formula	symmetry	method	result
KSc3Zr2Os2Ir2Au2	P4/mmm	DFT (PBEsol)	density 11.29 g/cm^3; energy above the lowest-energy combination of other phases 92 meV/atom; density of states at the Fermi level 0.46 per eV per atom
(NH4)2NaAgZn4F12	Pm	DFT (r2SCAN)	density 4.19 g/cm^3; cohesive energy of the solid 3.53 eV atom⁻¹
NbCu3Bi10	I4/m	r2SCAN+U	density 10.14 g/cm^3; density of states at the Fermi level 0.40 per eV per atom
Pd5Sb	C2/m	DFT (r2SCAN)	density 11.38 g/cm^3; energy above the lowest-energy combination of other phases -11 meV/atom; cohesive energy of the solid 4.16 eV atom⁻¹; density of states at the Fermi level 0.47 per eV per atom
Sr2CaSbBO3	P6_3/m	DFT (r2SCAN)	density 4.06 g/cm^3; energy above the lowest-energy combination of other phases 17 meV/atom; cohesive energy of the solid 5.44 eV atom⁻¹
NaAcS2	R-3m	r2SCAN+rVV10	density 4.84 g/cm^3; energy above the lowest-energy combination of other phases 6 meV/atom; cohesive energy of the solid 4.89 eV atom⁻¹
Sr2Ca7(O2)(OH)16	C2/m	DFT (r2SCAN)	density 2.54 g/cm^3; energy above the lowest-energy combination of other phases 25 meV/atom; cohesive energy of the solid 4.47 eV atom⁻¹
Rh2Ir2Cu	R-3m	DFT (r2SCAN)	density 16.00 g/cm^3; energy above the lowest-energy combination of other phases 51 meV/atom; cohesive energy of the solid 5.78 eV atom⁻¹; density of states at the Fermi level 1.03 per eV per atom